DFT results

Compound & Space group & System & Theory & Remark & Result \\
\hline
W₂Ru₃Ag₃ & Amm2 & - & r²SCAN & - & volume per atom 15 Å³ per atom \\
Cu3Al2 & I4/mmm & - & HSE06 & - & DOS within ~0.2 eV of EF 0.174 states/eV per atom \\
SnSe2O6 & P21/c & +1.2% biaxial strain in the (100) plane & HSE06 & - & volume per atom 16 Å³ per atom \\
Sn₃NbS₂Se₃ & P3m1 & - & optB88-vdW & - & volume per atom 25 Å³ per atom \\
NbIn₂ & P4/mmm & - & LDA (VWN) & - & DOS within ~0.2 eV of EF 0.403 states/eV per atom; average Fermi velocity 5.575 10⁵ m/s \\
NaGeAs & R3m & - & N12 & - & lowest Γ-point phonon frequency excluding acoustic modes (imaginary reported as negative) 102.0 cm⁻¹ \\
MgZn₂S₃ & I4̄m2 & - & PBEsol & without LO-TO splitting & highest-frequency Γ mode without LO–TO splitting 386 cm⁻¹ \\
TaPt2Ag & I4/mmm & on the lattice of HfPt2Ag & r²SCAN & - & calculated energy gap 0.0 eV \\